Calculated properties

Task: estimate the r2SCAN+rVV10 on rescaled r2SCAN geometries result for the O_{i} defect in hexagonal hafnium diboride (P6/mmm) (O2 partial pressure of 1 bar, provided no compound precipitates) (remark: not checked against measurements).
Answer: log10 of the solubility in O atoms per host atom (100 °C) -29.6, log10 of the solubility in O atoms per host atom (400 °C) -18.6 and log10 of the solubility in O atoms per host atom (800 °C) -13.5

Q: What does optB88-vdW on rev-vdW-DF2 geometries give for an ordered monolayer of the amine C8H19N (R-NH2 → RNH2*, R = octyl) on pristine Ir(111) (areal density 3.93 nm⁻², 1-molecule supercell) (remark: not checked against measurements; a thicker slab probably binds a little more strongly)?
A: The reaction energy per molecule (from the uncoated surface and the gas, negative if favourable) is -2.02 eV.

Q: What does r2SCAN give for a Zn atom (bonded to 4 O; to 5 O without the defect; 3.91 Å from the defect) at an O vacancy (charge +2; the missing O was bonded to 4 Zn; nearest metals Zn at 2.0 Å, Zn at 2.1 Å, Zn at 2.3 Å, Zn at 2.5 Å and Zn at 3.3 Å) in indium zinc oxide (amorphous, 1 In per 5 Zn) (remark: such values missed their lab check; a learned potential made the glass; includes a lasting rearrangement of the glass)?
A: The quadrupole coupling C_Q of ⁶⁷Zn is 21.4 MHz and the field-gradient asymmetry η is 0.83.

Q: What does TASK on r2SCAN geometries give for MgZnO2 (Pmc21) with 6.25% of the Mg sites occupied by Sn (1.3×10²¹ cm⁻³) (ordered alloy phase, periodic dopants in the neutral charge state, undoped r2SCAN lattice vectors, spin-orbit effects omitted) (remark: not checked against measurements)?
A: The calculated mean energy of the Sn s level in the gap (above the valence band edge) is 1.62 eV, the calculated bottom of the Sn s level in the gap (above the valence band edge) is 1.50 eV, the calculated top of the Sn s level in the gap (above the valence band edge) is 1.65 eV, the filling of the Sn s level in the gap is 100 % and the share on Sn of the Sn s level in the gap is 29 %.

Task: estimate the r2SCAN result for N on O's site next to N on O's site in HfZrO4 (Pc) (polar orthorhombic phase, Hf and Zr in alternate (001) planes, charge +3, at a 3-fold site of O and a 4-fold site of O, C1 symmetry, local vibrational mode: the only one, mainly a stretch of N-N).
Answer: share of the mode's kinetic energy (on one of the defect's two N) 0.52 and share of the mode's kinetic energy (on the other of the defect's two N) 0.48

Q: What does HSE06 give for a V_N–H pair near the Al2O3/GaN(0001) heterointerface (0.9 Å into the GaN from its (000-1) nitrogen-face interface with Al2O3 (interface 2)) (remark: one site in one model; the passivant doesn't stay bonded at the defect)?
A: The net spin moment (charge state +2) is 0.00 μB, the length of the H atom's shortest bond, to N (charge state +2) is 1.020 Å and the intrinsic atomic orbital (IAO) charge of the H atom (charge state +2) is 0.29 e.

Task: estimate the rev-vdW-DF2 result for the reaction Sc(Me-amd)Cp2* + H* → Sc(Me-amd)(Cp)* + CpH* on Al/Sc-terminated Al3Sc(111) precovered with 6.9 H per nm² (2.03 nm² cell, Me-amd: N,N'-dimethylacetamidinate) (remark: the layer rearranges into a higher form than its reference, and a lower one may exist; the search may have missed a lower arrangement of the layer; the barrier may be too low, as DFT didn't follow the whole path; DFT didn't follow the whole path; the saddle is mainly another motion than the bond's breaking).
Answer: Sc-C distance in the transition state (breaking bond) 2.52 Å, C-H distance in the transition state (forming bond) 1.20 Å, magnitude of the transition state's imaginary frequency (rigid slab) 83 cm-1, net Bader charge on the adsorbate in the transition state 0.04 e and zero-point correction to the forward barrier 0.02 eV

Task: estimate the RPBE//rev-vdW-DF2 result for the reaction AlH(CH3)2* → Al(CH3)2* + H* on Al/Ni-terminated NiAl(110) precovered with 3.0 (EtCp) per nm² (1.64 nm² cell) (remark: the layer rearranges into a higher form than its reference, and a lower one may exist).
Answer: activation barrier from the adsorbed reactant 0.16 eV and reverse activation barrier from the separately adsorbed products 0.22 eV

Task: estimate the r2SCAN+rVV10 result for CHF3 adsorbed on bare Cu(100) (coverage 0.99 per nm², intact).
Answer: shortest nonbonded distance from adsorbate F to surface Cu 2.95 Å, largest change in C-F bond length on adsorption 0.006 Å and largest change in C-H bond length on adsorption 0.002 Å

Task: estimate the HSE06 result for the S_{Ge} defect in α-germanium (most stable configuration of each charge state).
Answer: relaxation volume (charge +2, Fermi level at the valence band top) 4.0 Å³, relaxation volume (charge +2, Fermi level at the conduction band bottom) 20.2 Å³, slope of the formation energy with tensile biaxial strain in the (001) plane (charge +2, Fermi level at the valence band top) -24 meV/% and slope of the formation energy with tensile strain under uniaxial stress along [110] (charge +2, Fermi level at the valence band top) -12 meV/%

Q: What does transition-state theory on PBEsol with r2SCAN+rVV10's prefactor give for an isolated Rh adatom at a close-packed step edge of Ag(100) (remark: the same calculation in r2SCAN+rVV10 missed its lab check on barriers; the adatom is metastable, as it's lower once it enters or rearranges the surface)?
A: The rate per path of descending the step by a hop (25 °C) is 8.2e-14 s⁻¹, the rate per path of descending the step by a hop (100 °C) is 1.2e-08 s⁻¹, the rate per path of descending the step by a hop (250 °C) is 0.0091 s⁻¹ and the rate per path of descending the step by a hop (400 °C) is 17 s⁻¹.

Task: estimate the binary-encounter-Bethe (BEB) theory on G0W0 levels//ωB97X-D3(BJ) result for gaseous SeMe(NHMe) (name: methyl(methylamido)selenium) (remark: this method missed its lab check).
Answer: peak total electron-impact ionization cross section 13.5 Å²

Q: What does B3LYP-D4/C-PCM with no outer waters give for [Cr(C6H5O2)(H2O)4]²⁺(aq) (octahedral, quartet, ligand bound by 1 phenolic O and 1 phenolic OH, protonated at coordinated phenolic O; ligand, in any protonation state: catecholate)?
A: The O-H bond length of the most positive H is 0.975 Å, the zero-point energy is 526.6 kJ/mol and the coordination number of Cr is 6.

Q: What does r2SCAN on HSE06 geometries give for the Ga_{Si}–K_{i} center in alpha-quartz silicon(IV) oxide (P3221) (charge +1, spin 1/2, about C1 symmetry, nucleus: O with 2 Si at 1.60 to 1.63 Å, 2.52 Å from the atom with the most spin) (remark: HSE06, which gave the structure, may spread the hole too far; in a test radical the isotropic part was over 25% off the all-electron value)?
A: The isotropic ¹⁷O hyperfine coupling a is -19.0 MHz and the axial ¹⁷O hyperfine coupling b (A∥ = a + 2b) is -15.3 MHz.

Q: What does HISS give for the As_{N}–Va_{N} center in wurtzite gallium mononitride (M_tot = 0 μ_B at q = +3, M_tot = 1 μ_B at q = +2, metastable state at q = +2) (remark: one charge is never the lowest (negative U))?
A: The mass-weighted displacement ΔQ between the charge states (+3/+2) is 4.09 amu^½ Å and the largest displacement of an atom between the charge states (+3/+2) is 0.29 Å.

Task: estimate the r2SCAN+rVV10 result for the band of the O-H stretch of weakly hydrogen-bonded OH bonded to two Al (2 modes per cell) at the reacting site before the step O-H* + (O)2MoF4* → (O)3MoF3* + HF (earlier: MoF6 binds at O-H and loses F as HF, then the grafted group loses F as HF to another O-H) on hydroxylated α-Al2O3(0001) (15.3 bridging OH/nm²) (1.4 nm² supercell).
Answer: mean length of the stretching bonds 0.962 Å, Cartesian force constant between the bond's two atoms (along the bond) 49.2 eV/Å² and hydrogen-bond length from H to F 2.24 Å

Task: estimate the rev-vdW-DF2 result for an ordered monolayer of the sulfonic acid C10H5F17O3S (R-SO3H → RSO3* + ½ H2, R = 1H,1H,2H,2H-perfluorodecyl) on pristine Mo(110) (areal density 2.86 nm⁻², 1-molecule supercell) (remark: this kind of calculation missed its lab check).
Answer: monolayer thickness (from the uncoated surface's top atom to the molecules', not counting H) 13.2 Å

Task: estimate the PBEsol result for the Ru_{i} defect in tetragonal hafnium(IV) silicate (I41/amd) (at the energy minimum of the migration path) (remark: not checked against measurements).
Answer: relaxation volume (charge +1, Fermi level at the valence band top) 8.6 Å³ and relaxation volume (charge +1, Fermi level at the conduction band bottom) 12.2 Å³

Task: estimate the rev-vdW-DF2 result for a lone Os ad-atom directly on InP(110), with no layer in between (remark: the same calculation in r2SCAN+rVV10 missed its lab check on metal adatoms; a lower site may have been missed; the adatom is metastable, as it's lower once it enters or rearranges the surface).
Answer: adsorption energy from the free atom (negative if bound) -4.522 eV

Q: What does rev-vdW-DF2 give for the band of the O-H stretch of OH bonded to Ga and Mo (one mode per cell) at the reacting site before the step O-MoO2Cl* + H2O → O-MoO2(OH)* + HCl (earlier: MoO2Cl2 binds at O-H and loses Cl as HCl) on amorphous InGaZnO4 slab bearing 6.9 OH per square nanometer of surface (1.2 nm² supercell) (remark: such values missed their lab check in r2SCAN+rVV10; one small patch, and a learned potential made the glass)?
A: The harmonic wavenumber is 3673 cm-1.

Q: What does DD-r2SCAN give for Cr on Sn's site in rutile SnO2 (P42/mnm) (net spin 2 μB at charge 0 and 3 μB at charge -1) (remark: such barriers missed their lab check, and real ones can be far lower)?
A: The classical capture barrier from the configuration-coordinate curves (electron capture at charge 0) is 0.42 eV, the Marcus capture barrier (electron capture at charge 0) is 0.45 eV and the Marcus capture barrier (hole capture at charge -1) is 0.24 eV.

Task: estimate the optB88-vdW//rev-vdW-DF2 result for the reaction Ru(Me-amd)2(CO)2* → Ru(Me-amd)2(CO)* + CO* on Ru(0001) precovered with 5.0 CH3 per nm² (1.59 nm² cell, Me-amd: N,N'-dimethylacetamidinate) (remark: the same calculation in rev-vdW-DF2 missed its lab check on clean surfaces' barriers; any barrier to entering the layer is left out).
Answer: energy of the transition state relative to the gas-phase reactant -1.87 eV

Q: What does r2SCAN give for heavily doped Ge (Fd-3m) with O substituting for 0.781% of the host atoms (3.4×10²⁰ cm⁻³) (periodic array of neutral dopants, at the undoped r2SCAN lattice, site symmetry mm2) (remark: not checked against measurements; another form is close in energy, and other methods may prefer it)?
A: The mean nearest-neighbor distance of O is 2.399 Å, the shortest nearest-neighbor distance of O is 1.854 Å, the longest nearest-neighbor distance of O is 2.944 Å, the displacement of O from the lattice site is 0.97 Å, the mean nearest-neighbor distance of the replaced atom in the undoped host is 2.458 Å and the calculated change in the band gap from the dopants' lattice strain alone is 0.014 eV.

Q: What does r2SCAN give for B interstitial at the coincidence-site-lattice interface between NiAl(110) and O-terminated α-SiO2(0001) (quartz) (1 solute per 1.74 nm², 15:8 surface unit cell match, twist angle 30°, SiO2 strain 2.9% and 0.8%) (remark: this method missed its lab check; an idealized interface, with no sites tried inside the SiO2; the partner has distorted; may depend strongly on the coverage; on the faces it's nearly two separate defects; the fracture surfaces are metastable; the conductor would break within itself first; the bare oxygen-rich face may have a lower form)?
A: The Rice-Wang change in the work of separation per solute atom (negative if embrittling) (solute on the NiAl fracture surface) is 0.19 eV.

Q: What does HSE06 give for Be on Si's site next to interstitial O in 4H-SiC (P63mc) (in its lowest form at each charge) (remark: its two charges lie on unlike sites or axes; not checked against measurements)?
A: The transition level above the valence band top at a hydrostatic volume change of -1.5% (-1/-2) is 1.843 eV, the transition level above the valence band top at a hydrostatic volume change of +1.5% (-1/-2) is 1.866 eV, the transition level above the valence band top at +2% biaxial strain in the (001) plane (-1/-2) is 2.007 eV, the transition level above the valence band top at -1% strain under uniaxial stress along [100] in the most favourable orientation (-1/-2) is 1.773 eV and the transition level above the valence band top at +1% strain under uniaxial stress along [100] in the most favourable orientation (-1/-2) is 1.888 eV.

Q: What does transition-state theory on rev-vdW-DF2//r2SCAN+rVV10 give for the etch step (*Ge)2SiCl2 + H(g) → (*Ge)SiHCl2 + *Ge• (H• breaking the Si-Ge back bond, from the Si side; once the site has reacted with 1 Cl2) on dimerized Si0.5Ge0.5(100)-(2×1) with all dimer atoms singly capped by chlorine (Si–Cl = 2.03/2.09 Å and Si–Ge = 2.37/2.43 Å for one Si of the site before scission of its 2.43 Å bond, 1.22 nm² supercell) (remark: r2SCAN+rVV10 missed its lab check on barriers; a lower path may exist; for an etchant aimed at that atom, though a free one may go elsewhere; includes the strain of a crowded layer; one random arrangement of the alloy; semilocal DFT tends to lower or remove radicals' barriers; the saddle may be that of another motion)?
A: The log10 of the rate of crossing the barrier in s⁻¹ (from the gas at 1 Torr, per free site, 25 °C) is 5.2, the log10 of the rate of crossing the barrier in s⁻¹ (from the gas at 1 Torr, per free site, 250 °C) is 5.2 and the log10 of the rate of crossing the barrier in s⁻¹ (from the gas at 1 Torr, per free site, 600 °C) is 5.2.

Task: estimate the LAK on r2SCAN geometries result for a Ga atom (neighbours O at 1.80, 1.81, 1.85 and 1.91 Å; nearest metal Ga at 2.85 Å; 2.44 Å from the defect) at interstitial H (charge +1; as a hydroxyl; nearest metals Ga at 2.4 Å, Ga at 2.5 Å, Ga at 2.5 Å, Zn at 2.6 Å and In at 3.1 Å) in a-InGaZnO (In:Ga:Zn = 1:3:2) (remark: such values missed their lab check; a learned potential made the glass).
Answer: quadrupole coupling C_Q of ⁷¹Ga -22.7 MHz and field-gradient asymmetry η 0.79

Task: estimate the HSE06 on r2SCAN geometries result for a Ga atom (neighbours O at 1.83, 1.84 and 1.86 Å; nearest metal Ga at 3.11 Å; 2.56 Å from the defect) with the most spin in its sphere at an O vacancy holding one H (charge 0; as H on metal; the missing O was bonded to 3 Ga; nearest metals Ga at 1.6 Å, Ga at 2.2 Å, Ga at 2.6 Å, Ga at 2.8 Å and Ga at 3.1 Å) in indium gallium oxide (amorphous, 1 In per 2 Ga) (remark: not checked against measurements; a learned potential made the glass; this method's Ga and In couplings were 30 to 70% too small in two measured radicals; the isotropic part lacks core polarization; this form is never the stable one in HSE06).
Answer: isotropic ⁶⁹Ga hyperfine coupling 1362 MHz, principal ⁶⁹Ga hyperfine value (smallest in size) 1304 MHz, principal ⁶⁹Ga hyperfine value (middle in size) 1308 MHz and principal ⁶⁹Ga hyperfine value (largest in size) 1473 MHz

Q: What does HSE06 give for interstitial O near the Al2O3/Al0.25Ga0.75N(0001) interface (4.8 Å into the Al0.25Ga0.75N from interface 1, the Ga face, (0001), of Al0.25Ga0.75N against Al2O3, bonded to 2 Al + 2 Ga at charge +2, bonded to 3 Al at charge -2) (remark: one site in one model; the defect moves or rebonds away from this site; this method missed its lab check)?
A: The isotropic N-14 hyperfine coupling of the atom with the most spin (charge state -1) is 26.1 MHz.

Q: What does r2SCAN on rescaled PBEsol geometries give for cleavage along a (100) plane doped with Sn at Fe sites in cubic elemental iron (Im-3m) (Γ_Sn = 3.22 nm⁻² (1 per 4 primitive 2D cells), cell charge q = 0, cleaved between atomic planes spaced by 1.39 Å) (remark: not checked against measurements)?
A: The change in the rigid work of separation per Sn atom (from the pure crystal's) is -1.30 eV, the peak traction (in rigid separation, estimated at PBEsol's peak opening) is 26.3 GPa and the relative change in the peak traction (from the pure crystal's, estimated at PBEsol's peak opening) is -18.6 %.

Q: What does PBEsol ΔSCF on r2SCAN+rVV10 geometries give for a surface Hf atom (bonded to 4 F and 4 O; 2.2 Å below the adsorbate-free surface's top heavy atom; one of 2 alike) beside intact adsorbed benzotriazole on monoclinic HfO2(-111) fluorinated to 18.3 F atoms/nm² (adsorbed at a surface density of 0.76 × 10¹⁴ per cm²) (remark: its lab check passed, but had no case like this; the surface is metastable, as it has a lower form; its calibration, in a metal, may not carry over; a bond of the surface opens; less sure for a transition metal in a compound)?
A: The core-level Hf 4f7/2 binding energy (from the vacuum level of the adsorbate-free surface, calibrated to one measured line) is 24.14 eV.

Q: What does TASK on r2SCAN geometries give for heavily doped Ge (Fd-3m) with V substituting for 0.781% of the host atoms (3.4×10²⁰ cm⁻³) (periodic charge-neutral doping, pristine r2SCAN lattice constants, SOC not included, using the L-valley conduction band edge) (remark: the same calculation in HSE06 missed its lab check; the band edge that is followed isn't the host's outermost in this method)?
A: The calculated change in the band gap (undoped host with as many holes in jellium) is 0.004 eV.